Simulation summary

| compound | system | method | remark | ⁶⁷Zn quadrupole coupling C_Q (eQV_zz/h) [MHz] |
|---|---|---|---|---|
| low-density non-crystalline InGaZnO₄ (mass density 5.53 g/cm³) | Zn atom (bonded to 4 O at 1.92 to 1.99 Å), defect-free, quenched sample 1 | LAK on r²SCAN geometries | such values missed their lab check; a learned potential made the glass | 26.1 |